ordered Ga0.5Al0.5N (11-20) (space group R-3m), 8.8 Å film
functional: PBEsol
surface formation energy: 2.6 J/m^2